{"compound": "wurtzite aluminum nitride", "system": "Hf_Al-V_Al pair, charge 0, spin 1, about Cs symmetry, nucleus: Hf with 5 N at 1.95 to 2.60 Å, part of the defect, 4.3 Å from the atom with the most spin", "method": "DFT-HSE06", "spin-up minus spin-down electron count in the atom's Voronoi cell [electrons]": 0.004, "integrated d spin density inside the atomic PAW sphere [electrons]": 0.003}
{"compound": "polar orthorhombic hafnium oxide", "space_group": "Pca2₁, no. 29", "system": "La_Hf-La_Hf pair, charge -1, spin 1/2, about C1 symmetry, nucleus: Hf with 7 O at 1.99 to 2.23 Å, 2.2 Å from the atom with the most spin", "method": "r²SCAN on HSE06 geometries", "remark": "this charge is never the stable one; the defect's images may have set the spin's place; the electron may be partly the host's own", "spin-up minus spin-down electron count in the atom's Voronoi cell [electrons]": -0.015}
{"compound": "diamond cubic silicon", "space_group": "Fd3̄m, no. 227", "system": "Te_Si-V_Si pair, charge 0, spin 1, about C3v symmetry, nucleus: Te with 3 Si at 2.60 Å, part of the defect, 3.53 Å from the atom with the most spin", "method": "PBEsol on HSE06 geometries", "remark": "the ground state is unsure", "spin-up minus spin-down electron count in the atom's Voronoi cell [electrons]": 0.030}
{"compound": "zircon-type hafnium silicate", "system": "point defect Co_Hf, charge +1, spin 3, about C1 symmetry, nucleus: Hf with 8 O at 2.07 to 2.28 Å, 3.87 Å from the atom with the most spin", "method": "DFT-HSE06", "remark": "a lower, rearranged state exists; the ground state is unsure", "spin-up minus spin-down electron count in the atom's Voronoi cell [electrons]": -0.011, "s contribution to the site's PAW-sphere spin magnetisation [electrons]": -0.001, "spin-up minus spin-down p occupation in the atom's PAW sphere [electrons]": -0.001, "integrated d spin density inside the atomic PAW sphere [electrons]": -0.011}
{"compound": "4H-SiC", "space_group": "P63mc", "system": "Cl on C's site next to P on Si's site, 4H polytype, charge +1, spin 1/2, on the hexagonal site of C and the hexagonal site of Si, about Cs symmetry, nucleus: Si with 4 C at 1.88 to 1.90 Å, 2.65 Å from the atom with the most spin, mean of 2 alike", "method": "DFT-HSE06", "spin-up minus spin-down electron count in the atom's Voronoi cell [electrons]": 0.053, "s contribution to the site's PAW-sphere spin magnetisation [electrons]": 0.003, "spin-up minus spin-down p occupation in the atom's PAW sphere [electrons]": 0.002, "integrated d spin density inside the atomic PAW sphere [electrons]": 0.013}
{"compound": "ordered Hf₀.₅Zr₀.₅O₂", "space_group": "Pc, no. 7", "system": "point defect Cr_Hf, polar orthorhombic phase, Hf and Zr in alternate (001) planes, charge +1, spin 1/2, about C1 symmetry, nucleus: Hf with 7 O at 2.09 to 2.26 Å, 3.55 Å from the atom with the most spin", "method": "DD-PBE0 on HSE06 geometries", "remark": "may be spin-contaminated", "spin-up minus spin-down electron count in the atom's Voronoi cell [electrons]": 0.003}
{"compound": "zirconium silicate", "space_group": "I4₁/amd, no. 141", "system": "V_O-V_O pair, charge -1, spin 1/2, about C2 symmetry, nucleus: Zr with 6 O at 2.23 to 2.32 Å, with the most spin", "method": "DFT-HSE06", "remark": "this charge is never the stable one", "spin-up minus spin-down electron count in the atom's Voronoi cell [electrons]": 0.743, "s contribution to the site's PAW-sphere spin magnetisation [electrons]": 0.055, "spin-up minus spin-down p occupation in the atom's PAW sphere [electrons]": -0.002, "integrated d spin density inside the atomic PAW sphere [electrons]": 0.505, "f-electron spin density integrated over the atomic PAW sphere [electrons]": 0.001}
{"compound": "zinc blende gallium arsenide", "space_group": "F4̄3m, no. 216", "system": "point defect Pd_Ga, charge 0, spin 3/2, about Td symmetry, nucleus: Pd with 4 As at 2.45 to 2.46 Å, part of the defect and with the most spin", "method": "PBEsol on HSE06 geometries", "remark": "the ground state is unsure", "spin-up minus spin-down electron count in the atom's Voronoi cell [electrons]": 0.743}
{"compound": "diamond-cubic germanium", "space_group": "Fd3̄m, no. 227", "system": "Ga_Ge-V_Ge pair, at the measured lattice, charge 0, spin 1/2, about Cs symmetry, nucleus: Ge with 4 Ge at 2.45 to 2.48 Å, 2.48 Å from the atom with the most spin, mean of 2 alike", "method": "r²SCAN on HSE06 geometries", "remark": "sensitive to the k-mesh", "spin-up minus spin-down electron count in the atom's Voronoi cell [electrons]": 0.047}
{"compound": "α-Al2O3", "space_group": "R-3c", "system": "C on O's site next to Y on Al's site, charge +3, spin 1/2, about C1 symmetry, nucleus: Y with 9 O at 2.01 to 3.01 Å and 1 C at 2.31 Å, part of the defect, 2.31 Å from the atom with the most spin", "method": "DFT-HSE06", "spin-up minus spin-down electron count in the atom's Voronoi cell [electrons]": 0.038, "s contribution to the site's PAW-sphere spin magnetisation [electrons]": 0.003, "spin-up minus spin-down p occupation in the atom's PAW sphere [electrons]": 0.012, "integrated d spin density inside the atomic PAW sphere [electrons]": 0.041, "f-electron spin density integrated over the atomic PAW sphere [electrons]": 0.006}
{"compound": "wurtzite GaN", "space_group": "P63mc", "system": "B on Ga's site next to interstitial F, charge 0, spin 1/2, about Cs symmetry, nucleus: F with 1 B at 1.38 Å, part of the defect, 2.0 Å from the atom with the most spin", "method": "PBEsol on HSE06 geometries", "spin-up minus spin-down electron count in the atom's Voronoi cell [electrons]": 0.068}
{"compound": "zinc-blende GaP", "space_group": "F-43m", "system": "Mn on Ga's site, charge 0, spin 2, about C3v symmetry, nucleus: P with 4 Ga at 2.36 Å, 5.98 Å from the atom with the most spin, mean of 3 alike", "method": "r²SCAN on HSE06 geometries", "spin-up minus spin-down electron count in the atom's Voronoi cell [electrons]": -0.020}
{"compound": "rutile SnO2", "space_group": "P42/mnm", "system": "Al on Sn's site next to Ta on Sn's site, charge +1, spin 1/2, about Cs symmetry, nucleus: Sn with 6 O at 2.05 to 2.10 Å, 4.64 Å from the atom with the most spin, mean of 2 alike", "method": "DD-PBE0 on HSE06 geometries", "spin-up minus spin-down electron count in the atom's Voronoi cell [electrons]": 0.000}
{"compound": "cubic Y2O3", "space_group": "Ia-3", "system": "interstitial H next to interstitial H, charge -1, spin 1/2, about C3 symmetry, nucleus: Y with 6 O at 2.27 to 2.31 Å, 4.36 Å from the atom with the most spin, mean of 3 alike", "method": "r²SCAN on HSE06 geometries", "remark": "this charge is never the stable one", "spin-up minus spin-down electron count in the atom's Voronoi cell [electrons]": 0.002}
{"compound": "sinoite (disilicon dinitride oxide)", "system": "Al_Si-Al_Si pair, charge +1, spin 3/2, about C1 symmetry, nucleus: Si with 1 O at 1.61 Å and 3 N at 1.71 to 1.74 Å, 1.74 Å from the atom with the most spin, mean of 2 alike", "method": "DFT-HSE06", "spin-up minus spin-down electron count in the atom's Voronoi cell [electrons]": -0.003, "s contribution to the site's PAW-sphere spin magnetisation [electrons]": -0.003, "spin-up minus spin-down p occupation in the atom's PAW sphere [electrons]": -0.009, "integrated d spin density inside the atomic PAW sphere [electrons]": 0.003}
{"compound": "hexagonal La2O3", "space_group": "P-3m1", "system": "Hf on La's site next to Hf on La's site, charge +1, spin 1/2, about C1 symmetry, nucleus: La with 7 O at 2.38 to 2.73 Å, 3.99 Å from the atom with the most spin", "method": "DD-PBE0 on HSE06 geometries", "remark": "this charge is never the stable one", "spin-up minus spin-down electron count in the atom's Voronoi cell [electrons]": 0.006}